Computed values

With PBEsol, we obtain for LaNi4Cu (P-6m2) (+1.5% uniaxial strain along [0001], other dimensions held) a mean distance to the nearest neighbour of 2.519 Å, a shortest distance from Ni to its first shell of neighbours of 2.448 Å and a longest distance from Ni to its first shell of neighbours of 2.492 Å.
With PBEsol, we obtain for YH3 (Fm-3m) (+2.4% biaxial (001) strain at constant perpendicular cell length) a mean distance to the nearest neighbour of 2.244 Å, a shortest distance from H to its first shell of neighbours of 2.244 Å and a longest distance from H to its first shell of neighbours of 2.244 Å.